Relaxed structures from a DFT study of these cases, among others:
- the reaction Al(NMe2)* + F* + HNMe2(g) → Al(NMe2)2* + HF(g) at a top Al atom (originally bonded to 5 F) on α-AlF3(11-20)
- the reaction Al(NMe2)2* + F* → Al vacancy + AlF(NMe2)2(g) at a top Al atom (originally bonded to 5 F) on α-AlF3(11-20)
- the reaction Al* + 3 F* → Al vacancy + AlF3(g) at a top Al atom (originally bonded to 5 F) on α-AlF3(11-20)
- the reaction Al* + 3 F* + 2 HNMe2(g) → Al vacancy + AlF(NMe2)2(g) + 2 HF(g) at a top Al atom (originally bonded to 5 F) on α-AlF3(11-20)
- the vacancy left by removing a top Al atom (originally bonded to 5 F) and 3 F on α-AlF3(11-20)
- the etch reaction AlF3(s) + 2 HNMe2(g) → AlF(NMe2)2(g) + 2 HF(g) of bulk AlF3 (R-3c)
- gaseous AlF(NMe2)2
- the reaction Al(NMe2)* + F* + Ga(NMe2)3(g) → Al(NMe2)2* + GaF(NMe2)2(g) at a top Al atom (originally bonded to 5 F) on α-AlF3(11-20)

They can include metastable forms and reference structures, such as a clean host or a free molecule. Learned potentials proposed many of the starting structures, and made any amorphous part.

A slab (Al32C4F94H12N2), relaxed in r2SCAN+rVV10 with the first 20 atoms held:
144
Lattice="11.8504 0 0 4.3882 11.694 0 0 0 30" pbc="T T F"
F 0.965 1.328 6.005
F 8.915 1.521 6.021
F 5.028 4.251 6.005
F 12.96 4.435 6.013
F 9.062 7.156 6.022
F 5.164 7.356 6.008
F 13.143 10.1 6.006
F 9.213 10.267 6
F 6.961 2.878 6.901
F 11.018 5.801 6.902
F 15.077 8.724 6.902
F 7.287 11.648 6.902
Al 1.901 1.391 7.354
Al 7.961 1.445 7.357
Al 5.964 4.315 7.354
Al 12.016 4.366 7.356
Al 10.017 7.234 7.358
Al 4.225 7.288 7.354
Al 8.283 10.21 7.353
Al 14.081 10.161 7.354
F 12.884 2.878 7.972
F 5.097 5.801 7.974
F 9.153 8.724 7.972
F 13.21 11.648 7.973
F 6.499 0.764 8.144
F 3.366 2.062 8.129
F 7.437 5.003 8.118
F 2.758 6.603 8.113
F 11.48 7.917 8.131
F 6.826 9.543 8.148
F 15.538 10.843 8.132
F 10.56 3.695 8.159
F 5.377 3.412 8.744
F 12.6 5.261 8.749
F 4.819 8.185 8.745
F 1.303 0.504 8.757
F 8.547 2.329 8.771
F 9.457 6.35 8.771
F 13.487 9.277 8.76
F 8.871 11.097 8.76
F 3.063 4.33 9.225
F 7.141 7.277 9.239
F 11.17 10.179 9.244
F 10.853 1.426 9.253
Al 3.953 2.848 9.658
Al 9.968 2.911 9.694
Al 8.028 5.789 9.659
Al 14.026 5.823 9.654
Al 12.066 8.69 9.666
Al 6.232 8.754 9.676
Al 16.113 11.619 9.667
Al 10.29 11.67 9.67
F 4.924 1.408 10.121
F 8.985 4.345 10.135
F 13.05 7.263 10.114
F 5.25 10.193 10.121
F 6.618 5.153 10.531
F 3.583 6.449 10.54
F 7.292 0.593 10.613
F 2.554 2.215 10.581
F 11.346 3.535 10.643
F 10.679 8.058 10.604
F 7.636 9.367 10.614
F 14.698 11.016 10.587
F 4.616 3.677 11.123
F 13.388 4.978 11.115
F 5.585 7.927 11.134
F 0.504 0.751 11.156
F 9.335 2.059 11.18
F 8.652 6.623 11.165
F 12.659 9.539 11.157
F 9.668 10.845 11.171
F 15.055 8.745 11.543
F 6.974 2.882 11.601
F 7.279 11.628 11.618
F 11.019 5.79 11.678
Al 1.911 1.368 12.049
Al 6.008 4.351 12.015
Al 4.153 7.289 12.045
Al 7.917 1.437 12.081
Al 12.045 4.383 12.118
Al 10.057 7.239 12.098
Al 14.065 10.138 12.06
Al 8.275 10.21 12.087
F 5.139 5.846 12.422
F 12.876 2.843 12.492
F 9.194 8.746 12.525
F 13.183 11.635 12.523
F 7.444 4.917 12.926
F 2.711 6.757 12.912
F 3.305 1.925 13.003
F 11.494 7.778 13.034
F 6.888 9.645 13.05
F 15.477 10.73 12.982
F 6.496 0.922 13.069
F 10.649 3.803 13.103
F 3.182 4.353 13.204
F 4.761 8.172 13.505
F 1.308 0.575 13.592
F 8.509 2.222 13.615
F 5.492 3.573 13.567
F 12.72 5.115 13.612
F 9.437 6.488 13.637
F 13.515 9.301 13.594
F 8.856 11.032 13.626
F 10.865 1.434 13.837
F 7.084 7.257 13.762
F 11.267 10.26 13.957
Al 3.934 3.054 14.212
Al 5.887 0.002 14.442
Al 9.93 2.897 14.422
Al 2.512 5.654 14.404
Al 7.962 5.788 14.364
Al 6.196 8.715 14.379
Al 16.083 11.597 14.372
Al 12.145 8.531 14.477
F 8.971 4.364 14.824
F 5.241 10.188 14.845
F 4.754 1.587 14.881
F 4.068 6.104 14.941
H 1.115 2.828 14.955
N 13.283 7.109 15.334
H 14.912 8.479 15.518
N 2.864 3.849 15.577
F 7.07 5.696 15.746
F 10.974 8.538 15.66
F 15.171 11.508 15.745
H 11.678 5.769 15.783
F 6.994 8.689 15.82
F 10.593 2.814 15.929
C 1.702 2.978 15.86
F 6.515 0.133 15.953
C 14.202 7.958 16.158
H 2.014 2 16.251
C 12.44 6.347 16.308
H 12.893 3.43 16.602
H 4.484 4.672 16.675
H 13.634 8.698 16.737
C 3.608 4.049 16.847
H 13.067 5.659 16.884
H 2.922 7.351 16.865
H 11.939 7.013 17.008
H 3.918 3.087 17.267
H 2.97 4.541 17.587

A slab (Al32C4F94H12N2), relaxed in r2SCAN+rVV10 with the first 20 atoms held:
144
Lattice="11.8504 0 0 4.3882 11.694 0 0 0 30" pbc="T T F"
F 0.965 1.328 6.005
F 8.915 1.521 6.021
F 5.028 4.251 6.005
F 12.96 4.435 6.013
F 9.062 7.156 6.022
F 5.164 7.356 6.008
F 13.143 10.1 6.006
F 9.213 10.267 6
F 6.961 2.878 6.901
F 11.018 5.801 6.902
F 15.077 8.724 6.902
F 7.287 11.648 6.902
Al 1.901 1.391 7.354
Al 7.961 1.445 7.357
Al 5.964 4.315 7.354
Al 12.016 4.366 7.356
Al 10.017 7.234 7.358
Al 4.225 7.288 7.354
Al 8.283 10.21 7.353
Al 14.081 10.161 7.354
F 12.879 2.878 7.976
F 5.092 5.801 7.971
F 9.155 8.724 7.973
F 13.212 11.648 7.972
F 6.499 0.769 8.139
F 3.371 2.083 8.101
F 10.545 3.678 8.126
F 2.764 6.628 8.146
F 11.48 7.922 8.137
F 6.824 9.524 8.132
F 15.536 10.825 8.148
F 7.421 4.984 8.156
F 1.299 0.491 8.741
F 5.379 3.418 8.743
F 12.603 5.267 8.748
F 8.526 2.329 8.772
F 9.434 6.35 8.771
F 4.815 8.172 8.761
F 13.498 9.276 8.763
F 8.881 11.096 8.757
F 10.829 1.396 9.241
F 3.072 4.363 9.221
F 11.199 10.204 9.244
F 7.115 7.246 9.255
Al 3.948 2.862 9.646
Al 9.956 2.891 9.667
Al 8.015 5.767 9.688
Al 14.023 5.836 9.666
Al 6.24 8.745 9.669
Al 12.075 8.709 9.667
Al 16.125 11.611 9.674
Al 10.298 11.689 9.669
F 4.919 1.419 10.112
F 8.995 4.334 10.135
F 13.042 7.272 10.124
F 5.265 10.178 10.122
F 2.52 2.237 10.503
F 11.364 3.527 10.547
F 7.288 0.624 10.626
F 6.64 5.146 10.64
F 3.544 6.464 10.635
F 10.671 8.092 10.588
F 7.669 9.342 10.568
F 14.735 10.984 10.629
F 0.525 0.758 11.125
F 4.598 3.709 11.104
F 13.377 4.996 11.125
F 9.332 2.055 11.171
F 8.646 6.616 11.175
F 5.599 7.926 11.163
F 12.691 9.532 11.172
F 9.701 10.838 11.156
F 7.303 11.623 11.506
F 11.024 5.807 11.597
F 6.98 2.895 11.679
F 15.064 8.723 11.668
Al 1.963 1.385 12.01
Al 11.994 4.342 12.029
Al 8.284 10.225 12.034
Al 7.929 1.442 12.112
Al 5.952 4.301 12.103
Al 10.065 7.248 12.059
Al 4.206 7.304 12.098
Al 14.077 10.152 12.112
F 12.847 2.833 12.434
F 5.106 5.829 12.494
F 9.178 8.739 12.51
F 13.184 11.634 12.533
F 3.423 1.947 12.814
F 10.554 3.784 12.935
F 6.865 9.637 12.94
F 11.479 7.797 13.022
F 6.507 0.926 13.086
F 7.332 4.887 13.122
F 15.47 10.72 13.072
F 2.935 4.328 13.242
F 2.863 6.766 13.159
F 1.375 0.491 13.469
F 8.573 2.192 13.648
F 5.279 3.543 13.573
F 12.529 5.124 13.576
F 9.499 6.454 13.597
F 4.851 8.104 13.622
F 13.485 9.324 13.645
F 8.816 11.036 13.581
F 10.927 1.435 13.787
F 7.134 7.251 13.825
F 11.188 10.25 13.92
Al 3.663 2.987 14.322
Al 5.799 0.068 14.449
Al 10.043 2.907 14.366
Al 2.231 5.598 14.353
Al 8.082 5.807 14.422
Al 6.325 8.794 14.368
Al 16.197 11.655 14.38
Al 12.045 8.632 14.462
F 9.016 4.32 14.828
H 5.092 5.764 14.81
F 4.722 1.536 14.882
F 5.303 10.19 14.854
F 2.204 2.411 14.971
N 13.131 7.067 15.291
N 3.465 4.635 15.585
H 11.327 5.963 15.61
H 14.871 8.268 15.583
F 10.967 3.046 15.727
F 7.273 8.904 15.71
C 4.735 5.38 15.764
F 11.001 8.655 15.754
F 15.354 11.649 15.802
F 6.551 0.116 15.913
F 7.547 5.992 15.969
H 5.507 4.726 16.176
C 12.186 6.308 16.181
C 14.081 7.804 16.177
H 4.628 6.219 16.458
H 12.672 5.431 16.618
H 13.564 8.59 16.739
H 2.099 3.646 16.877
C 3.028 4.205 16.937
H 2.687 7.141 16.916
H 11.824 6.938 16.991
H 3.791 3.555 17.377
H 2.905 5.062 17.606

A slab (Al32C4F94H12N2), relaxed in r2SCAN+rVV10 with the first 20 atoms held:
144
Lattice="11.8504 0 0 4.3882 11.694 0 0 0 30" pbc="T T F"
F 0.965 1.328 6.005
F 8.915 1.521 6.021
F 5.028 4.251 6.005
F 12.96 4.435 6.013
F 9.062 7.156 6.022
F 5.164 7.356 6.008
F 13.143 10.1 6.006
F 9.213 10.267 6
F 6.961 2.878 6.901
F 11.018 5.801 6.902
F 15.077 8.724 6.902
F 7.287 11.648 6.902
Al 1.901 1.391 7.354
Al 7.961 1.445 7.357
Al 5.964 4.315 7.354
Al 12.016 4.366 7.356
Al 10.017 7.234 7.358
Al 4.225 7.288 7.354
Al 8.283 10.21 7.353
Al 14.081 10.161 7.354
F 12.882 2.877 7.974
F 5.094 5.802 7.971
F 9.154 8.724 7.973
F 13.21 11.647 7.973
F 6.494 0.771 8.129
F 3.368 2.077 8.113
F 10.554 3.687 8.134
F 7.425 4.988 8.137
F 2.767 6.621 8.149
F 11.488 7.924 8.109
F 6.824 9.531 8.148
F 15.541 10.833 8.14
F 5.376 3.422 8.749
F 1.308 0.496 8.754
F 8.547 2.332 8.765
F 12.604 5.258 8.758
F 9.431 6.346 8.761
F 4.805 8.174 8.765
F 13.497 9.269 8.754
F 8.874 11.103 8.753
F 10.848 1.407 9.239
F 3.066 4.352 9.226
F 7.109 7.254 9.247
F 11.186 10.198 9.222
Al 12.067 8.705 9.649
Al 3.946 2.856 9.651
Al 9.978 2.906 9.671
Al 8.007 5.768 9.667
Al 14.024 5.834 9.672
Al 6.223 8.74 9.684
Al 16.125 11.615 9.674
Al 10.297 11.683 9.661
F 4.925 1.421 10.116
F 8.993 4.339 10.127
F 13.034 7.267 10.119
F 5.258 10.183 10.133
F 2.534 2.221 10.541
F 10.644 8.075 10.525
F 7.308 0.614 10.585
F 11.388 3.522 10.581
F 6.609 5.16 10.599
F 3.545 6.451 10.644
F 7.637 9.349 10.594
F 14.732 10.976 10.601
F 4.576 3.703 11.12
F 12.68 9.545 11.137
F 9.675 10.841 11.144
F 0.512 0.767 11.151
F 9.359 2.067 11.16
F 13.416 4.995 11.153
F 8.625 6.61 11.15
F 5.578 7.913 11.179
F 7.001 2.908 11.593
F 11.019 5.786 11.564
F 7.276 11.62 11.58
F 15.049 8.703 11.659
Al 1.936 1.388 12.04
Al 10.055 7.233 12.01
Al 7.945 1.456 12.062
Al 5.97 4.303 12.063
Al 12.027 4.377 12.069
Al 4.176 7.28 12.127
Al 14.071 10.146 12.088
Al 8.277 10.208 12.054
F 12.908 2.881 12.49
F 5.085 5.796 12.516
F 9.182 8.724 12.477
F 13.216 11.66 12.496
F 3.391 1.942 12.891
F 11.497 7.794 12.881
F 6.512 0.943 12.994
F 10.604 3.796 12.974
F 6.887 9.628 13.017
F 15.494 10.715 13.016
F 7.353 4.892 13.054
F 2.819 6.756 13.185
F 5.37 3.454 13.519
F 9.487 6.441 13.547
F 1.353 0.589 13.561
F 8.552 2.224 13.606
F 12.589 5.192 13.591
F 4.822 8.077 13.642
F 13.463 9.333 13.591
F 11.252 10.294 13.642
F 8.855 11.005 13.584
F 3.054 4.344 13.738
F 10.889 1.425 13.765
F 7.154 7.27 13.814
Al 3.861 2.844 14.348
Al 11.909 8.707 14.325
Al 10.019 2.901 14.364
Al 8.061 5.801 14.385
Al 6.27 8.759 14.411
Al 16.141 11.636 14.369
Al 10.302 11.69 14.356
Al 13.993 5.836 14.572
F 9.027 4.336 14.807
F 5.291 10.215 14.834
F 4.916 1.433 14.854
H 4.943 5.401 14.959
N 12.845 7.293 15.289
F 10.55 8.732 15.316
F 2.656 2.479 15.438
H 10.971 6.271 15.357
F 10.917 2.975 15.746
F 15.22 11.574 15.738
H 14.446 8.619 15.779
F 11.162 11.638 15.763
H 4.607 3.924 15.942
C 4.492 5.056 15.887
F 7.385 5.851 15.886
F 7.011 8.721 15.875
C 11.803 6.486 16.02
N 3.148 5.513 16.06
C 13.589 8.157 16.268
H 12.193 5.524 16.364
H 5.15 5.375 16.701
H 12.935 8.953 16.655
H 11.417 7.031 16.88
H 13.955 7.595 17.122
C 2.751 5.233 17.434
H 2.774 4.153 17.636
H 13.597 5.578 17.661
H 3.433 5.721 18.142

A slab (Al32C4F94H12N2), relaxed in r2SCAN+rVV10 with the first 20 atoms held:
144
Lattice="11.8504 0 0 4.3882 11.694 0 0 0 30" pbc="T T F"
F 0.965 1.328 6.005
F 8.915 1.521 6.021
F 5.028 4.251 6.005
F 12.96 4.435 6.013
F 9.062 7.156 6.022
F 5.164 7.356 6.008
F 13.143 10.1 6.006
F 9.213 10.267 6
F 6.961 2.878 6.901
F 11.018 5.801 6.902
F 15.077 8.724 6.902
F 7.287 11.648 6.902
Al 1.901 1.391 7.354
Al 7.961 1.445 7.357
Al 5.964 4.315 7.354
Al 12.016 4.366 7.356
Al 10.017 7.234 7.358
Al 4.225 7.288 7.354
Al 8.283 10.21 7.353
Al 14.081 10.161 7.354
F 12.88 2.878 7.975
F 5.094 5.802 7.972
F 9.156 8.725 7.973
F 13.209 11.648 7.972
F 6.5 0.767 8.142
F 3.363 2.066 8.135
F 10.543 3.676 8.119
F 2.768 6.624 8.142
F 11.481 7.925 8.129
F 15.539 10.834 8.147
F 7.421 4.99 8.15
F 6.827 9.53 8.151
F 5.38 3.41 8.739
F 12.607 5.275 8.729
F 1.309 0.499 8.753
F 8.524 2.324 8.774
F 9.431 6.355 8.772
F 4.806 8.177 8.76
F 13.499 9.276 8.762
F 8.88 11.093 8.761
F 10.841 1.403 9.243
F 3.081 4.35 9.216
F 11.198 10.201 9.247
F 7.11 7.255 9.261
Al 3.959 2.861 9.667
Al 9.953 2.893 9.66
Al 8.009 5.77 9.686
Al 14.028 5.828 9.657
Al 6.221 8.743 9.682
Al 12.078 8.703 9.659
Al 16.135 11.624 9.683
Al 10.298 11.683 9.669
F 4.933 1.413 10.122
F 8.993 4.335 10.128
F 13.04 7.267 10.117
F 5.259 10.187 10.13
F 11.354 3.513 10.543
F 7.292 0.605 10.634
F 2.569 2.235 10.589
F 6.652 5.131 10.638
F 3.537 6.439 10.644
F 10.668 8.106 10.58
F 7.636 9.369 10.601
F 14.722 10.998 10.598
F 4.631 3.697 11.11
F 13.363 4.967 11.068
F 0.552 0.754 11.158
F 9.339 2.049 11.168
F 8.625 6.639 11.168
F 5.577 7.933 11.166
F 12.691 9.527 11.168
F 9.684 10.839 11.168
F 10.968 5.788 11.5
F 15.06 8.709 11.605
F 7.32 11.667 11.648
F 6.997 2.888 11.687
Al 11.976 4.374 12.001
Al 10.069 7.236 12.033
Al 1.951 1.429 12.099
Al 7.941 1.438 12.103
Al 5.97 4.304 12.124
Al 4.173 7.286 12.116
Al 14.098 10.136 12.071
Al 8.273 10.215 12.054
F 12.825 2.877 12.439
F 5.151 5.855 12.475
F 9.199 8.738 12.514
F 13.202 11.618 12.536
F 10.57 3.808 12.972
F 11.534 7.71 12.983
F 6.896 9.652 13.025
F 15.524 10.716 12.966
F 6.505 0.891 13.09
F 3.292 2.025 13.06
F 3.115 4.479 13.116
F 7.352 4.921 13.133
F 2.847 6.812 13.208
F 12.541 5.288 13.409
F 1.327 0.602 13.606
F 8.546 2.18 13.639
F 5.335 3.509 13.576
F 9.529 6.448 13.571
F 4.844 8.136 13.604
F 13.599 9.255 13.628
F 11.336 10.101 13.64
F 8.874 11.008 13.623
F 10.884 1.428 13.745
F 7.157 7.281 13.873
Al 10.43 11.397 14.268
Al 10.011 2.89 14.365
Al 3.656 3.271 14.399
Al 2.231 5.467 14.383
Al 8.124 5.832 14.437
Al 12.246 8.416 14.415
Al 6.275 8.792 14.417
Al 16.101 11.625 14.351
H 5.314 5.948 14.643
F 1.852 3.614 14.845
F 9.004 4.303 14.822
F 5.255 10.224 14.856
N 13.154 6.943 15.338
F 4.172 2.03 15.405
N 3.727 4.913 15.555
C 5.006 5.621 15.63
H 14.903 8.141 15.583
F 15.072 11.488 15.638
H 11.383 5.791 15.653
F 11.232 8.832 15.666
F 6.376 0.135 15.791
F 10.839 2.883 15.791
F 7.072 8.85 15.853
H 5.779 4.97 16.048
F 7.866 6.145 16.031
C 12.169 6.263 16.244
C 14.111 7.708 16.197
H 4.959 6.498 16.289
H 13.598 8.516 16.73
H 12.665 5.481 16.825
C 3.417 4.481 16.943
H 11.711 6.973 16.93
H 2.713 7.063 16.948
H 2.476 3.938 16.985
H 4.205 3.814 17.303
H 3.372 5.335 17.625
